CrO₅P (Cc, monoclinic), neutral missing O atom (v_{O}) (site 1 of 5), relative to the pure elements, supercell of 28 atoms; r2SCAN (remark: doubtful); formation energy 2.97 eV